Calculated properties

Q: What does time-dependent LDA give for lithium gadolinium chloride (LiGdCl₄) in #88?
A: The main peak of electron energy loss by TDDFT is 21.0 eV.